diffusion of the pair of substitutional S and a vacancy on Ru sites along the Σ3 (111)[1-10] symmetric tilt grain boundary in CsCl-type RuAl was studied in RPBE (remark: not checked against measurements; the defect's lowest form includes an antisite, and might come apart; a path might leave an antisite behind), where its migration barrier in the easiest direction minus the bulk's equals 0.24 eV and its migration barrier in the easiest direction minus the bulk's, plus the segregation energy equals -1.17 eV.